LaCuO3 in R-3c (+1% uniaxial strain along [11-20]) was studied in PBEsol+DMFT, where its largest lasting moment of a d shell in the paramagnet equals 0.101 μB, its largest instantaneous moment of a d shell equals 0.941 μB and its mass enhancement of the quasiparticles equals 1.319.

Within PBEsol+DMFT, 2H-CuAlO2 in P63/mmc (+2.4% uniaxial strain along [11-20]) is found to have a largest lasting moment of a d shell in the paramagnet of 0.000 μB and a largest instantaneous moment of a d shell of 0.362 μB.

HfMoSe4 in P-3m1 was studied in PBEsol+DMFT, where its largest lasting moment of a d shell in the paramagnet equals 0.342 μB, its largest instantaneous moment of a d shell equals 1.905 μB and its mass enhancement of the quasiparticles equals 1.239.

Within PBEsol+DMFT, W2CrSe4Te2 in P3m1 (at 4 GPa) is found to have a largest lasting moment of a d shell in the paramagnet of 0.171 μB and a largest instantaneous moment of a d shell of 2.093 μB.

Within PBEsol+DMFT, LaRuPbSi in P21/m (-1% uniaxial strain along [010]) is found to have a largest lasting moment of a d shell in the paramagnet of 0.056 μB, a largest instantaneous moment of a d shell of 1.450 μB and a mass enhancement of the quasiparticles of 1.056.

Within PBEsol+DMFT, Co3CuAl4 in P3m1 is found to have a largest lasting moment of a d shell in the paramagnet of 0.619 μB, a largest instantaneous moment of a d shell of 1.540 μB and a mass enhancement of the quasiparticles of 1.858.

Within PBEsol+DMFT, La2PdZnSb2O2 in P-4m2 is found to have a largest lasting moment of a d shell in the paramagnet of 0.019 μB, a largest instantaneous moment of a d shell of 0.670 μB and a mass enhancement of the quasiparticles of 1.013.

TiCo5Pt4 in P4/mmm (on the lattice of TiCo5Al4) was studied in PBEsol+DMFT, where its largest lasting moment of a d shell in the paramagnet equals 1.153 μB, its largest instantaneous moment of a d shell equals 1.712 μB and its mass enhancement of the quasiparticles equals 2.332.